Computed values

gas-phase reaction MoF3Cl2 → MoF2Cl2 + F / ωB97M-V//PBE0-D3(BJ) / bond dissociation enthalpy at 298 K: 351.0 kJ/mol / Gibbs energy of reaction at 298 K and 1 bar: 308 kJ/mol / Gibbs energy of reaction at 500 K and 1 bar: 279 kJ/mol / Gibbs energy of reaction at 700 K and 1 bar: 250 kJ/mol
gas-phase unimolecular decomposition of the WOBr2 cation to WBr2 + O⁺ / ωB97M-V//ωB97X-D3(BJ) (remark: not checked against measurements) / dissociation energy at 0 K: 12.73 eV
Pd2Si in P-62m, free-standing 0.56 nm thick (10-10) film, 7 atomic layers, both faces Pd-terminated and cut 0.34 Å above the next Si layer / r²SCAN (remark: this method missed its lab check on elements' work functions) / work function: 4.73 eV
reaction Ti(N(CH3)2)* → Ti* + N(CH3)2* on Si/Ti-terminated C54-TiSi2(131) (axes a < b < c) / optB88-vdW//rev-vdW-DF2 (remark: the same calculation in rev-vdW-DF2 missed its lab check) / activation barrier from the adsorbed reactant: 1.11 eV
gas-phase dissociative ionization e⁻ + Nb(NtBu)H3 → Nb(NtBu)H2⁺ (rearranged) + H + 2 e⁻ / B2GP-PLYP-D3(BJ)//ωB97X-D3(BJ) (remark: not checked against measurements; a ground state's spin is unsure) / thermochemical threshold energy at 0 K: 10.22 eV
the gas-phase reaction ZnFCl → ZnCl + F / a collision-limit estimate on r2SCAN-D4//PBE0-D3(BJ) (remark: not checked against measurements) / log10 of an upper bound on the high-pressure rate constant in s⁻¹ (200 °C): -38.0 / log10 of an upper bound on the high-pressure rate constant in s⁻¹ (300 °C): -28.4 / log10 of an upper bound on the high-pressure rate constant in s⁻¹ (400 °C): -21.7
amorphous In-Ga-Zn oxide (In:Ga:Zn = 1:1:4), O atom (neighbours Ga at 1.86 Å (which has 4 O), Zn at 2.07 Å (4 O), Zn at 2.09 Å (4 O), In at 2.19 Å (5 O); 2.15 Å from the defect) at an O vacancy (charge 0; the missing O was bonded to 1 In, 1 Ga and 1 Zn; nearest metals In at 1.9 Å, Zn at 2.0 Å, Ga at 2.0 Å, Zn at 3.2 Å and Zn at 3.3 Å) / r2SCAN with half a core hole (remark: such values missed their lab check; a learned potential made the glass; it may ionize in a larger cell) / shift of the onset of the O K-edge absorption (relative to the same atom without the defect): -0.23 eV / shift of the centroid of the O K-edge absorption (relative to the same atom without the defect): -0.15 eV
wet-etch step in which aqueous HF2⁻ breaks the Ga-O bond of the Ga2O3 cluster model Ga(OH)F(H2O)-OGa(OH)2(H2O), 3 additional explicit waters, etchant concentration 1 mol/L, via initial coordination of the entering group to the metal / ωB97M-V/SMD//B3LYP-D4 (remark: this method missed its lab check; the metal has fewer neighbors than in many solids, so may react far more easily than its film; the metal may hold too few waters; ωB97M-V's barriers on metals are below measured ones; forms with a further bridge, which can be much lower, were left out) / gas-phase electronic part of the Gibbs energy barrier at 25 °C: -17.2 kJ/mol / continuum solvation part of the Gibbs energy barrier at 25 °C: 52.5 kJ/mol / zero-point part of the Gibbs energy barrier at 25 °C: -0.5 kJ/mol / thermal enthalpy part of the Gibbs energy barrier at 25 °C: -3.7 kJ/mol / entropic (-TΔS) part of the Gibbs energy barrier at 25 °C: 6.7 kJ/mol
pristine W(110), reaction [S]* + MoO2Cl2 → Cl* + [S]MoO2Cl* at a full inhibitor layer of butanethiol (bound by BuSH → C4H9* + S* + ½ H2; 2.7 per nm²), 1.48 nm² of surface per supercell / rev-vdW-DF2//r2SCAN+rVV10 (remark: not checked against measurements; the top may be a constrained point on the way into the layer) / transition-state energy (relative to the separated reactants): -0.50 eV
a-InGaZnO4 obtained at a quenching rate of 3 K ps⁻¹, In atom (neighbours O at 2.12, 2.13, 2.16, 2.18 and 2.23 Å; nearest metal Zn at 2.90 Å; 4.95 Å from the defect) at an O vacancy (charge +1; the missing O was bonded to 1 In, 1 Ga and 1 Zn; nearest metals Ga at 1.9 Å, In at 2.1 Å, Zn at 2.2 Å, Ga at 3.6 Å and Ga at 3.7 Å) / r²SCAN (remark: a learned potential made the glass; this form is never the stable one in HSE06) / net s spin on the atom (in its PAW sphere): 0.004 electrons / net p spin on the atom (in its PAW sphere): 0.002 electrons / net d spin on the atom (in its PAW sphere): 0.000 electrons
GaSb in #216, 1/6[11-2](111) slip, glide set, εzz = −3% with z normal to the slip plane, energies as enthalpies at the resulting constant σzz / PBEsol on r2SCAN geometries (remark: not checked against measurements) / unstable stacking fault energy (relaxed only along the normal): 1183 mJ/m² / fault energy after the whole slip (relaxed only along the normal): 59.1 mJ/m²
an isolated pair of neutral He and Ga atoms, lowest electronic state found, relative to the separate atoms / scalar-relativistic MP2 (remark: not checked against measurements) / interaction energy (2.2 Å apart): 0.241 eV / interaction energy (2.4 Å apart): 0.120 eV / interaction energy (2.6 Å apart): 0.055 eV / interaction energy (2.8 Å apart): 0.021 eV
AlEt3 adsorbed on a free monolayer of MoS2, with one top S in 16 missing, coverage 0.72 per nm², intact / RPBE-D3//r2SCAN+rVV10 (remark: not checked against measurements; counts from the monomer, though the vapour can be largely dimers) / adsorption energy (negative if bound): -0.92 eV
indium zinc oxide (amorphous, 1 In per 2 Zn), In atom (neighbours O at 2.17, 2.19, 2.20, 2.21, 2.23 and 2.32 Å; nearest metal Zn at 3.09 Å; 6.02 Å from the defect) at an O vacancy (charge +1; the missing O was bonded to 1 In and 3 Zn; nearest metals In at 2.2 Å, Zn at 2.4 Å, Zn at 2.5 Å, Zn at 2.6 Å and Zn at 3.3 Å) / r²SCAN (remark: not checked against measurements; a learned potential made the glass; the structure isn't a minimum in HSE06; it may ionize in a larger cell; this method's Ga and In couplings were 30 to 70% too small in two measured radicals; the isotropic part lacks core polarization; this form is never the stable one in HSE06) / isotropic ¹¹⁵In hyperfine coupling: 29.3 MHz / principal ¹¹⁵In hyperfine value (smallest in size): 28.1 MHz / principal ¹¹⁵In hyperfine value (middle in size): 28.2 MHz / principal ¹¹⁵In hyperfine value (largest in size): 31.6 MHz
Si(001)-(2×1) with all other surface sites capped by H, reaction SiH3* + H* → SiH2* + H2(g) (elimination from an adsorbed fragment; the group's H leaves with the other site's H) at the two atoms of one dimer (Si-SiH3 and Si-H), slab model with a 2.36 nm² lateral cell / transition-state theory on r2SCAN+rVV10 (remark: not checked against measurements) / log10 of the rate constant of crossing the barrier in s⁻¹ (400 °C): -5.5 / log10 of the rate constant of crossing the barrier in s⁻¹ (600 °C): -0.8 / log10 of the rate constant of crossing the barrier in s⁻¹ (800 °C): 2.1 / log10 of the rate constant of crossing the barrier in s⁻¹ (1000 °C): 4.1
parallel bilayer of HfS2 on H-MoTe2 sliding from AbA BcA to AbA CaB stacking, site letters run upward, cations lowercase and anions uppercase, layers constrained to equal in-plane lattice constants / DFT-LDA (remark: not checked against measurements; rough, as the gap is nearly or fully closed) / change in the electrostatic potential step (vacuum above minus below): 13.1 mV / switchable 2D polarization (half the magnitude of the change in the vertical dipole per area): 0.058 pC/m / sliding barrier (out of AbA BcA stacking): 47.68 meV per unit cell / sliding barrier per area (out of AbA BcA stacking): 4.466 meV/Å² / sliding barrier (out of AbA CaB stacking): 0.89 meV per unit cell / peak interlayer shear stress (out of AbA BcA stacking): 753 MPa
one Sb atom on free-standing graphene with a hexavacancy (one ring removed) / rev-vdW-DF2 on r2SCAN+rVV10 geometries (remark: not checked against measurements; the saddle is unconfirmed; leaving the opening costs more) / barrier to pass through the sheet from where it lands: 0.16 eV
BH on the (111) surface of rhodium / optB88-vdW//rev-vdW-DF2 (remark: the same calculation in rev-vdW-DF2 missed its lab check) / formation energy (against BH3(g) and H2(g)): -1.84 eV
the gas-phase dissociative electron attachment e⁻ + CrOCl4 → CrCl4⁻ + O / ωB97M-V//ωB97X-D3(BJ) (remark: not checked against measurements; far from the other functionals; spin-contaminated) / thermochemical threshold energy at 0 K: -2.49 eV
gas-phase dissociative ionization e⁻ + CF3CH=CF2 → CF3CHCF⁺ (rearranged) + F + 2 e⁻, parent molecule: 1,1,3,3,3-pentafluoropropene / r2SCAN-D4//ωB97X-D3(BJ) / thermochemical threshold energy at 0 K: 12.24 eV
HfO2:(Sc,Ta) in the polar Pca2₁ phase, on 3.12% and 3.12% of cation sites respectively, zero stress, single Hf30ScTaO64 SQS, single domain, axis 1 ∥ long axis, axis 3 ∥ P (fluorite reference) / GGA-PBEsol (remark: not checked against measurements) / elastic constant C44: 90 GPa / elastic constant C55: 92 GPa / elastic constant C66: 133 GPa
TaI2 adsorbed on the Al-terminated Al3Ta(110) surface / rev-vdW-DF2 / shortest bond from adsorbate Ta to surface Ta: 2.67 Å / shortest bond from adsorbate Ta to surface Al: 2.81 Å / Ta-I bond length within the adsorbate: 2.74 Å
Si–Pb pair (neutral atoms, isolated), spin-polarized (unrestricted), lowest state found / scalar-relativistic LDA (remark: unlike r2SCAN's) / net number of unpaired spins (0.35 Å apart): 0.00 / net number of unpaired spins (0.4 Å apart): 0.00 / net number of unpaired spins (0.45 Å apart): 0.00 / net number of unpaired spins (0.5 Å apart): 0.00 / net number of unpaired spins (0.6 Å apart): 0.00 / net number of unpaired spins (2 Å apart): 0.00
monoclinic ZrO2(-111), hydroxylated (4.5 bridging OH per nm²), (dimethylamino)trimethylsilane adsorbed, 1.33 nm² of surface per supercell / rev-vdW-DF2//r2SCAN+rVV10 (remark: not checked against measurements; includes a rearrangement of the surface) / molecular adsorption energy (negative if bound): -0.92 eV